| crystal | case | method | remark | segregation energy from a substitutional site in bulk NiSi (negative if bound) (most stable site) [eV] |
|---|---|---|---|---|
| S_Si substitutional defect at the (011) twin boundary in MnP-type NiSi | one solute atom per 0.66 nm² | RPBE | not checked against measurements | -0.18 |